Computed values

TiScN(100) slab (Pnma, #62), 10.6 Å film
functional: optB86b-vdW
remark: doubtful: the cells may differ in a second way, such as a distortion that only some of them made, so their differences needn't come from the stated change
vacuum work function: 3.53 eV

Ca3Ir2Zn3 (Cmcm), (001) surface, 7.4 Å film
functional: r2SCAN
calculated energy band gap: 0.00 eV

CoNiGe4 (Fmmm), Sn substituting for Ge, 1 in 16
functional: BEEF-vdW
average DOS within approximately ±0.4 eV of the Fermi level: 0.408 states/eV per atom

PdLaSb2(100) slab (P4/nmm, #129), 8.9 Å film
functional: HSEsol
calculated energy band gap: 0.00 eV

CuCo2Si2 (P4/mbm, #127), Sn substituting for Si, 1 in 12
functional: HSE12
average DOS within approximately ±0.4 eV of the Fermi level: 0.192 states/eV per atom

ZrLa2CaO6(010) slab (P21/c, #14), 12.0 Å film
functional: HSE06
VBM depth below vacuum: 6.19 eV

ordered ZnS0.875Se0.125 (P-4m2, #115), Cd substituting for Zn (site 2 of 4), 6.25% Cd
functional: GW (G0W0@PBE)
calculated width of the largest electronic gap close to E_F: 2.869 eV
calculated energy of the lowest unoccupied state relative to the highest occupied state: 2.869 eV

GaCu3Zr2 (Fmmm, #69)
functional: r2SCAN
remark: doubtful
lattice constant a: 5.948 Å
lattice parameter b: 8.578 Å
c: 14.85 Å
average distance from Ga to its 3 nearest neighbors: 2.474 Å

CuCo3Nb2 (Ama2, #40)
functional: PBEsol
heat of formation: -0.09 eV atom⁻¹

CrIrSc2O8 (Cmmm, #65), neutral Ir antisite on the Sc site, 24-atom cell, from the pure elements
functional: LDA
remark: doubtful: it includes the strain energy of another functional's geometry
formation enthalpy: 6.26 eV

BaSr7Pb2Te10 (Amm2)
functional: HSE06
atomic volume: 37.7 Å^3/atom

ZrAu6Ag (C2/m), neutral Au vacancy (next to 1 Ag, 8 Au and 3 Zr), 32-atom cell
functional: HISS
average DOS within approximately ±0.4 eV of the Fermi level: 0.320 states/eV per atom

Ta3Sr2NaO9 (P-3m1, #164), neutral missing O atom (5-fold site), 30-atom cell
functional: HSEsol
average DOS within approximately ±0.4 eV of the Fermi level: 0.236 states/eV per atom

ZnFe (P4/mmm, #123)
functional: PBEsol
magnetic moment per atom: 1.12 Bohr magnetons per atom

HfTe (P-6m2), neutral Hf interstitial, 36-atom cell
functional: r2SCAN
greatest distance moved by any host atom: 0.435 Å

NiNbZrSi2(001) slab (C2/m, #12), 8.2 Å film
functional: r²SCAN-L
average DOS within approximately ±0.2 eV of the Fermi level: 0.524 states/eV per atom